compound  space group  case  theory  θD^el [K]
SrS3  P-421m  -  AM05  348.2
orthorhombic ordered LaPdAl0.5In0.5Ga2  Pmm2, orthorhombic  -  HSE  286.7
Ti2SbBi  R-3m  -  GGA-PBEsol  260.9
Cu2Ag6In  Immm  -  GGA-PBEsol  227.7
tetragonal Ni2CuSn  P4/mmm, tetragonal  -  GGA-PBEsol  373.2
Be2CuScTe4  I-42m  on the lattice of Be2CuGaTe4  GGA-PBEsol  155.4
trigonal SrPbMgH6  P3m1, trigonal  -  GGA-PBEsol  348.5
monoclinic LiScNbCoCu2Al3  Pm, monoclinic  -  GGA-PBEsol  375.1